DFT results

Formula & System & Method & Remark & Result \\
\hline
4H-SiC(11-20) that is otherwise covered with H & reaction BH3(g) → BH2* + H* (dissociative adsorption; BH2 goes to the C atom and H to the Si atom) at two bonded surface atoms (bare Si and bare C), A = 1.07 nm² per surface cell & r2SCAN+rVV10 & not checked against measurements & reaction energy (from the separated reactants to the product) -3.18 eV \\
high-Σ asymmetric grain boundary in fcc Cu (Σ75, 52.2°, planes (3 -4 0)/(2 -11 10)) with interstitial C & site ranked 2 of 70 by stability with a machine-learned interatomic potential (1 = most stable), 1.04 solute atoms/nm² & RPBE & not checked against measurements & segregation energy from its most stable site in bulk Cu (negative if bound) -0.65 eV \\